When the (001) surface of BeP2 [C2/c] (7.5 Å film) is calculated with HSE, the calculated smallest direct gap is 1.444 eV.
We ran PET-OMat-S (machine-learned potential) on the (100) facet of tetragonal InAg2Au [I4/mmm] (8.2 Å film) and found that its surface energy is 0.79 J/m2.
We ran r²SCAN on scandium incorporated on the aluminum sublattice in tetragonal Al2NiO4 [I4_1/amd] (1 in 8) (remark: doubtful: the cell isn't fully relaxed) and found that its density of states within about 0.4 eV of the Fermi level is 0.006 states/eV per atom, its net spin moment of the cell is 8 μB and its largest spin moment on one atom is 1.724 μB.
When La substituting for Sr in SrY3Zn4 [P4/mmm] (1 in 4) is calculated with r2SCAN+SOC (remark: doubtful: it includes the strain energy of another functional's geometry), the substitution energy is -0.41 eV.
We ran r²SCAN on Pb2MgF6 [Fmmm] and found that its volume is 13.4 Å³/atom.
We ran HISS on Zn2SiF8 [C2/m] and found that its calculated band gap is 8.35 eV.
We ran r2SCAN+SOC on titanium incorporated on the hafnium sublattice in tetragonal AlGa2Hf2 [P4/mbm] (1 in 16) (remark: doubtful: it includes the strain energy of another functional's geometry) and found that its substitution energy is 0.27 eV.
When a sheet of CdCl2 [R-3m] (3 layers) is calculated with PBEsol+D3(BJ), the mean electron effective mass is 0.72 m_e.
When monoclinic SnZrCa2P4 [P2/m] is calculated with revTPSS, the density of states within about 0.4 eV of the Fermi level is 0.275 states/eV per atom.
When aluminum incorporated on the silicon sublattice in tetragonal Ag2LaSi2 [I4/mmm] (1 in 10) is calculated with r2SCAN+SOC, the density of states within about 0.4 eV of the Fermi level is 0.275 states/eV per atom.
When cubic HfSr6O8 [Fm-3m] is calculated with MACE-MPA-0 (machine-learned potential), the formation energy is -3.08 eV/atom.
We ran HISS on the (0001) facet of hexagonal LaH3O3 [P6_3/m] (3.8 Å film) and found that its ionization energy is 7.63 eV.